AlAsO3 [R-3] by Slack's formula on r2SCAN+rVV10's elastic constants => lattice thermal conductivity at 300 K from the Slack model 2.5 W/(m·K)
Ag2O3 [Fdd2] by Slack's formula on r2SCAN's elastic constants => lattice thermal conductivity at 300 K from the Slack model 2.6 W/(m·K)